First-principles data

In solute at the Σ11 (332)/[1$\bar{1}$0] symmetrical tilt grain boundary of bcc Mo, 1 solute atom per 0.93 nm²
functional: RPBE
remark: the same calculation in r2SCAN missed its lab check
segregation energy from a substitutional site in bulk Mo (negative if bound) (most stable site): -0.76 eV